According to r²SCAN-L, a Si dopant on an Al site (next to 8 Al, 2 Nb, 1 Ta and 1 W) in orthorhombic Al9WNbTa (Fmm2, No. 42) (site fraction 1/27) (remark: doubtful: it includes the strain energy of another functional's geometry) has a substitution energy of 0.86 eV. At the Stillinger-Weber (force field) level, trigonal ordered CdS0.5Se0.5 (P3m1, No. 156) shows a cell volume per atom of 26.2 Å3/atom. At the DFT (LDA) level, the hexagonal NiScMg (10-10) surface (P-62m, No. 189) (12.1 Å slab) shows a calculated electronic band gap of 0.00 eV. At the DFT (PBEsol) level, the monoclinic WTa10 (001) surface (C2/m, No. 12) (18.5 Å slab) shows an average DOS within approximately ±0.2 eV of the Fermi level of 1.240 states/eV per atom. According to GFN1-xTB (tight binding), monoclinic ordered In0.125Ga0.875As0.125P0.875 (Pm, No. 6) (two widely spaced dopants) (remark: doubtful: the cells may differ in a second way, such as a distortion that only some of them made, so their differences needn't come from the stated change) has an energy change ΔE on forming the pair from isolated defects of 0.021 eV. According to HSE06+D3(BJ), trigonal SnWS4 (P-3m1, No. 164) has a calculated maximum bandgap in the neighbourhood of the Fermi energy of 0.331 eV and a calculated gap between the highest occupied and lowest unoccupied levels of 0.331 eV. According to DFT (r2SCAN), trigonal Ga6In6PN9As2 (P3m1, No. 156) (pair arrangement: intermediate) has a calculated gap between the highest occupied and lowest unoccupied levels of 0.000 eV. According to DFT (PBEsol), orthorhombic Sn4In2NiSc2 (Cmmm, No. 65) has a softest optical mode frequency at q = 0 (negative if unstable) of 49.34 cm-1. At the hybrid DFT (HSE06) level, the tetragonal SnMnTl2Te4 (100) surface (I-42m, No. 121) (8.4 Å slab) (remark: not the ground state) shows a largest on-site spin moment of 4.639 μB. According to HSE06+D3(BJ), a neutral Se-on-Te antisite (site 2 of 3) in Ga8Te3Se5 (Pm) (32-atom cell) has a calculated maximum bandgap in the neighbourhood of the Fermi energy of 1.366 eV and a calculated gap between the highest occupied and lowest unoccupied levels of 1.366 eV. According to hybrid DFT (HSE06), In2GaBP4 (Pmm2) has a calculated electronic band gap of 1.24 eV. At the r²SCAN+D3(BJ) level, a 2D slab of rhombohedral nickel selenide (R-3m, No. 166) (N = 4 layers) shows an E_vac − EF of 4.85 eV.